Simulation summary

We ran r2SCAN on the HfMn/a-Al2O3 interface (remark: a learned potential made the glass; this method failed a lab check: effective work function on HfO₂) and found that its effective work function is 3.49 eV.

When the WC–CdTe(001) interface is calculated with r2SCAN, the interface energy is 2.76 J/m².

We ran r2SCAN+rVV10 with HSE06 band edges on a Na2O(111)/WSe2(0001) junction and found that its valence offset (film less substrate) is 0.294 eV and its conduction offset (film less substrate) is 2.47 eV.

When the Cu3Au/a-HfO2 interface is calculated with r2SCAN (remark: a learned potential made the glass), the work function of the parted electrode is 4.45 eV and the unrelaxed work of separation is 1.02 J/m².

When P-6m2 WN(0001) on P42/mbc SeO2(100) is calculated with r2SCAN+rVV10 (remark: this method failed a lab check: work of separation), the work of separation is 4.51 J/m².

When monoclinic BaS3Sn in P21/c is calculated with r2SCAN+rVV10, the bulk modulus is 28 GPa.

When a ZrSe2(0001)/OsP2(010) junction is calculated with r2SCAN+rVV10 with HSE06 band edges, the valence offset (film less substrate) is 0.608 eV and the conduction offset (film less substrate) is 0.0763 eV.

When a BaZrO3(110)/Ca2Ta2O7(110) stack is calculated with r2SCAN+rVV10, the work of separation is 1.26 J/m², the shortest distance across is 1.96 Å and the interface dipole is 0.434 eV.